Crystal; Symmetry; System; experiment; Method; Remark; Result
strontium ruthenium arsenide (SrRu2As2); #139; -3% uniaxial strain parallel to [100]; -; LDA; -; "density of states within about 0.2 eV of the Fermi level 0.373 states/eV per atom; energy relative to the unstrained cell 8.095 meV/atom; uniaxial stress, positive in tension -3.931 GPa"
niobium molybdenum selenide (NbMoSe4); #8; -; -; r²SCAN+rVV10; -; density of states within about 0.2 eV of the Fermi level 0.516 states/eV per atom
CoSn2; I4/mcm; -; -; r2SCAN; -; density of states within about 0.2 eV of the Fermi level 0.446 states/eV per atom
As2 Pb1 Si1; #160; -; -; PBE+D3(BJ); -; density of states within about 0.2 eV of the Fermi level 0.144 states/eV per atom
B2 RuTa; Pm-3m; -; -; LDA+SOC; -; "density of states within about 0.2 eV of the Fermi level 1.581 states/eV per atom; mean Fermi velocity 3.290 10⁵ m/s"
barium titanium niobium oxide (Ba2TiNbO6); #123; -; -; LDA; -; density of states within about 0.2 eV of the Fermi level 0.205 states/eV per atom
Lu6ZnInC2; P4/mmm; -; -; PBE; -; density of states within about 0.2 eV of the Fermi level 0.692 states/eV per atom
bcc Fe; Im-3m; -; ordered moment = 2.22 μB (bcc, for Fe, polarised neutron diffraction); MS2; -; "density of states within about 0.2 eV of the Fermi level 0.805 states/eV per atom; mean Fermi velocity 4.842 10⁵ m/s; spin polarisation near the Fermi level 43.68 %; largest spin moment on one atom 2.095 μB"
AgRu3 intermetallic; #221; -; -; PBE+D3(BJ); -; "density of states within about 0.2 eV of the Fermi level 1.385 states/eV per atom; mean Fermi velocity 3.582 10⁵ m/s; spin polarisation near the Fermi level 17.98 %; shear modulus (Hill average) 119.4 GPa; Young's modulus (Hill average) 308.8 GPa; elastic constant C11 370.8 GPa"
Tl; P63/mmc; -; shear modulus = 2.71 GPa, Young's modulus = 7.9 GPa (hcp, 298 K), C11 = 41.9 GPa (α-Tl, hcp), C12 = 36.6 GPa (α-Tl, hcp); r²SCAN+D3(BJ); -; "density of states within about 0.2 eV of the Fermi level 0.413 states/eV per atom; mean Fermi velocity 11.55 10⁵ m/s; shear modulus (Hill average) 4.94 GPa; Young's modulus (Hill average) 14.17 GPa; elastic constant C11 37.03 GPa; elastic constant C12 33.89 GPa"
TiCo2Ta intermetallic; #123; -; -; PBE; not the ground state; "density of states within about 0.2 eV of the Fermi level 1.156 states/eV per atom; mean Fermi velocity 2.765 10⁵ m/s; spin polarisation near the Fermi level 21.67 %; largest spin moment on one atom 1.019 μB"
MnPtAgAl intermetallic; #216; -; -; PW91; -; "density of states within about 0.2 eV of the Fermi level 0.455 states/eV per atom; mean Fermi velocity 6.341 10⁵ m/s; spin polarisation near the Fermi level -27.70 %; largest spin moment on one atom 3.706 μB"